amorphous SiO2 between W(110) electrodes with 1.8 more O per nm², W atom (bonded to 2 O at 2.14 Å and 9 W at 2.64 to 3.20 Å; in the electrode's outer plane) in a stack by r2SCAN ΔSCF (remark: atoms' shifts narrowly missed their lab check; one small model of the interface; the stack has a lower, rebuilt form) => W 4f7/2 core-level binding energy referenced to E_F and calibrated against one experimental peak 31.20 eV, W 4f chemical shift from the mean binding energy in the electrode interior 0.09 eV
bare W(110) slab, surface W atom (bonded to 10 W, and to 3 C of the adsorbate; 0.1 Å above the adsorbate-free surface's top heavy atom) beside intact adsorbed acetylacetone (enol), coverage 0.88 per nm² by r2SCAN ΔSCF on r2SCAN+rVV10 geometries (remark: its lab check passed, but had no case like this) => W 4f7/2 core-level binding energy relative to E_F (calibrated against one experimental peak) 31.28 eV, binding energy offset of the tungsten 4f7/2 photoemission peak from the substrate's own peak -0.12 eV, initial-state W 4f7/2 chemical shift referenced to the substrate signal -0.02 eV, core-hole screening contribution to the W 4f7/2 BE shift relative to the substrate signal -0.10 eV
amorphous HfO2 between W(110) electrodes with 6.2 more O per nm², W atom (bonded to 3 O at 2.15 to 2.49 Å and 8 W at 2.64 to 3.39 Å; 0.3 Å outside the electrode's outer plane) in a stack by r2SCAN ΔSCF (remark: atoms' shifts narrowly missed their lab check; one small model of the interface; the stack has a lower, rebuilt form) => W 4f7/2 core-level binding energy referenced to E_F and calibrated against one experimental peak 31.75 eV, W 4f chemical shift from the mean binding energy in the electrode interior 0.67 eV
clean TiN(100), W atom (bonded to 6 C) of intact adsorbed W(CO)6, coverage 0.86 per nm² by r2SCAN ΔSCF on r2SCAN+rVV10 geometries (remark: its lab check passed, but had no case like this; its calibration, in a metal, may not carry over; less sure for a transition metal in a compound) => W 4f7/2 core-level binding energy relative to E_F (calibrated against one experimental peak) 32.03 eV
bare Ru(0001) slab, W atom (in Cl3W; bonded to 3 Cl, and to 3 Ru of the surface) of reacted WCl5 (split into Cl3W (on Ru) and 2 × Cl (on Ru)), coverage 0.99 per nm² by PBEsol ΔSCF on r2SCAN+rVV10 geometries (remark: its lab check passed, but had no case like this; its calibration, in a metal, may not carry over; other products may be lower; less sure for a transition metal in a compound) => W 4f7/2 core-level binding energy relative to E_F (calibrated against one experimental peak) 32.00 eV
amorphous SiO2 with 4.1 OH groups/nm², W atom (in a molecule with no bond to the surface; bonded to 6 C) of intact adsorbed W(CO)6, coverage 0.69 per nm² by PBEsol ΔSCF on r2SCAN+rVV10 geometries (remark: its lab check passed, but had no case like this; one small patch, and a learned potential made the glass; the surface is metastable, as it has a lower form; its calibration, in a metal, may not carry over; less sure for a transition metal in a compound) => W 4f7/2 core ionization energy (relative to the vacuum level of the surface with no adsorbate, calibrated using one experimental peak) 37.48 eV
bare Ir(111) slab, W atom (in F4W; bonded to 4 F, and to Ir of the surface) of the adsorbed product of the step WF5* → WF4* + F* (earlier: WF6 dissociates at its bond to F), coverage 0.98 per nm² by RPBE ΔSCF on r2SCAN+rVV10 geometries (remark: its lab check passed, but had no case like this; its calibration, in a metal, may not carry over; the product may have lower forms; less sure for a transition metal in a compound) => W 4f7/2 core-level binding energy relative to E_F (calibrated against one experimental peak) 34.04 eV
bare Cu(111), W atom (bonded to 6 C) of intact adsorbed W(CO)6, coverage 1.14 per nm² by r2SCAN ΔSCF on r2SCAN+rVV10 geometries (remark: its lab check passed, but had no case like this; its calibration, in a metal, may not carry over; at best metastable, as a reacted form is lower; less sure for a transition metal in a compound) => W 4f7/2 core-level binding energy relative to E_F (calibrated against one experimental peak) 31.94 eV